First-principles data

crystal	symmetry	system	functional	work function Φ [eV]
HfPtGe(001) surface	Pnma	film 11.5 angstroms in thickness	WC	4.0
MgLaCuGa2	I-4m2	(100) surface, 6.4 Å film	SG4	3.4